DFT results

1. RuSi (Pnma), (0 1 0) face: DFT-PBEsol surface energy 2.41 J/m^2
2. Bi14O20(SO4) (Cm): the study of doping limits (r2SCAN, against HSE06's band edges) EC − EF at the n-type doping limit 1.15 eV, p-type Fermi level limit above Ev 1.39 eV
3. CsMoTcO7 (Cmc21): r2SCAN+U+rVV10 bulk modulus B 41 GPa
4. InGa3Sb4 (P-43m): r2SCAN+rVV10 magnetic moment 0.00 Bohr magnetons per atom